DFT results

At the DFT (PBEsol) level, a (112̄0)-oriented surface of Ni₃Fe (R3̄m) (3.7 Å film) shows a total magnetic moment per atom of 1.28 Bohr magnetons per atom. At the vdW-DF-cx level, Au substituting for Pt in SrPt4Ge12 (Im-3) (25% Au) (remark: doubtful: the average over energy may be far from the value at the Fermi level itself, and can even change the other way) shows a mean density of states in a window of roughly ±0.4 eV centred on EF of 0.445 states/eV per atom.